According to GW (G0W0 from r2SCAN), Rb₄SeTe (R-3m, no. 166) ((11-20)-plane biaxial strain: -3.6%) has a calculated VBM–CBM gap of 3.40 eV.
At the HSE06 level, HfZrMo₃Cr (R3m, no. 160) shows a calculated VBM–CBM gap of 0.00 eV.
At the LDA level, Pd₃Si (C2/m, no. 12) shows a calculated VBM–CBM gap of 0.00 eV.
According to HSE06, Nb₃CuN (Pm-3m, no. 221) (in the Nb₃AuN lattice) has a calculated VBM–CBM gap of 0.00 eV.